Computed values

## Sb2SeTe2, sheet, two layers, parallel, Se over a deeper Te
HSE results
theoretical energy band gap: 0.57 eV

## tin disulfide (SnS2), atomically thin sheet
r2SCAN+D3(BJ) results
theoretical energy band gap: 1.97 eV